Calculated properties

MnNi6Zn (space group P4/mmm), pair: Mn Zn by PET-OMATPES, in a cluster expansion on structures that the potential relaxed and DFT didn't (remark: not scaled to DFT) -> antisite defect fraction xAS(1000 K) from a DFT-scaled MLFF cluster expansion 50 %, DFT-scaled ordering energy (ML potential cluster expansion) -4 meV atom⁻¹
DyCrSe3 (space group Pnma) by r2SCAN+rVV10 -> shear modulus 40 GPa, Young's modulus of elasticity 101 GPa